At the DFT-r2SCAN level, hexagonal Ta2Ti3C2N3 (P-6m2, no. 187) shows a crystal density of 8.992 g/cm3, an avg. NN distance rNN of 2.192 Å, a length of lattice vector a of 2.964 Å, a c of 13.87 Å and a Ti-site bond length averaged over the 6 nearest neighbours of 2.192 Å.

According to DFT-HSE06, orthorhombic Cu5Ag3 (Amm2, no. 38) has a near-Fermi-level density of states (DOS, window half-width ≈ 0.2 eV) of 0.246 states/eV per atom.